Calculations on a surface O atom (bonded to Si; accepting an H bond from N, accepting 2 H bonds from O; 0.1 Å below the adsorbate-free surface's top heavy atom) beside reacted HNEtMe (turned into C3H10N (with H from the slab, with no bond to the surface)) on α-cristobalite SiO2(101) with 4.9 Q³ silanols/nm² (surface coverage 0.61 nm⁻²) with HSE06 ΔSCF on r²SCAN+rVV10 geometries (remark: its lab check passed, but had no case like this; other products may be lower) yield an E_B(O 1s) (adsorbate-free surface E_vac = 0, calibrated to one experimental line) of 535.75 eV and an O 1s binding energy shift relative to the substrate peak of -2.21 eV.